According to LAK on r²SCAN geometries, a Zn atom (bonded to 3 O and 1 H; to 4 O without the defect; 1.94 Å from the defect) at an O vacancy holding two H (charge +2; as one H on metal and a hydroxyl; the missing O was bonded to 1 In and 3 Zn; nearest metals Zn at 1.9 Å, Zn at 2.0 Å, In at 2.2 Å, Zn at 2.2 Å and Zn at 2.8 Å) in amorphous In-Zn oxide (In:Zn = 1:2) (remark: such values missed their lab check; a learned potential made the glass) has a quadrupole coupling C_Q of ⁶⁷Zn of 37.0 MHz.
According to DFT-r2SCAN, a Zn atom (bonded to 4 O; to 3 O without the defect; 3.23 Å from the defect) at interstitial H (charge -1; as a hydroxyl; nearest metals Zn at 2.4 Å, Zn at 2.5 Å, Zn at 2.6 Å, Zn at 2.6 Å and Ga at 3.2 Å) in amorphous gallium zinc oxide with an atomic Ga:Zn ratio of 1:2 (remark: such values missed their lab check; a learned potential made the glass; metals trap two of the electrons, and in HSE06 such forms are almost never as stable as charge +1; includes a lasting rearrangement of the glass) has a quadrupole coupling C_Q of ⁶⁷Zn of 38.3 MHz and a field-gradient asymmetry η of 0.20.
At the r²SCAN with semicore states level, a Zn atom (bonded to 4 O at 1.94 to 2.15 Å) in amorphous In-Zn oxide (In:Zn = 1:3) (defect-free, quenched sample 7) (remark: such values missed their lab check; a learned potential made the glass; the sign means little, as η is near 1) shows a quadrupole coupling C_Q of ⁶⁷Zn of -13.3 MHz.
According to DFT-r2SCAN, a Zn atom (bonded to 4 O; 2.53 Å from the defect) at interstitial H (charge -1; as a hydroxyl; nearest metals Zn at 2.4 Å, Zn at 2.5 Å, Zn at 2.6 Å, Zn at 2.6 Å and Zn at 2.8 Å) in amorphous gallium zinc oxide with an atomic Ga:Zn ratio of 1:5 (remark: such values missed their lab check; a learned potential made the glass; it may ionize in a larger cell; metals trap two of the electrons, and in HSE06 such forms are almost never as stable as charge +1; includes a lasting rearrangement of the glass) has a quadrupole coupling C_Q of ⁶⁷Zn of 26.1 MHz and a field-gradient asymmetry η of 0.32.
At the r²SCAN with semicore states level, a Zn atom (bonded to 4 O at 1.94 to 2.21 Å) in amorphous indium zinc oxide with an atomic In:Zn ratio of 1:5 (defect-free quenched configuration #4) (remark: such values missed their lab check; a learned potential made the glass; the sign means little, as η is near 1) shows a quadrupole coupling C_Q of ⁶⁷Zn of 14.2 MHz.
At the HSE06 on r²SCAN geometries level, a Zn atom (with a share of the trapped electrons; neighbours O at 1.94, 1.96 and 2.09 Å; nearest metal Ga at 2.43 Å; 4.21 Å from the defect) at interstitial H (charge -1; as a hydroxyl; nearest metals Ga at 2.5 Å, Zn at 2.5 Å, In at 3.0 Å, In at 3.0 Å and Ga at 3.0 Å) in amorphous 1:3:6 indium-gallium-zinc oxide (remark: such values missed their lab check; a learned potential made the glass; it may ionize in a larger cell; metals trap two of the electrons, and in HSE06 such forms are almost never as stable as charge +1) shows a quadrupole coupling C_Q of ⁶⁷Zn of -16.2 MHz and a field-gradient asymmetry η of 0.78.
At the LAK on r²SCAN geometries level, a Zn atom (bonded to 5 O at 2.03 to 2.08 Å) (the lower in coupling of 2 such) in amorphous 5:1:6 indium-gallium-zinc oxide (defect-free quenched configuration #5) (remark: such values missed their lab check; a learned potential made the glass) shows a quadrupole coupling C_Q of ⁶⁷Zn of -10.4 MHz.
According to LAK on r²SCAN geometries, a Zn atom (with a share of the trapped electrons; neighbours O at 1.97, 2.11 and 2.30 Å; nearest metal Ga at 2.44 Å; 2.33 Å from the defect) at interstitial H (charge -1; as a hydroxyl; nearest metals Zn at 2.2 Å, Zn at 2.3 Å, Ga at 2.4 Å, Ga at 2.5 Å and Zn at 2.6 Å) in amorphous gallium zinc oxide with an atomic Ga:Zn ratio of 1:1 (remark: such values missed their lab check; a learned potential made the glass; metals trap two of the electrons; includes a lasting rearrangement of the glass) has a quadrupole coupling C_Q of ⁶⁷Zn of -29.2 MHz and a field-gradient asymmetry η of 0.49.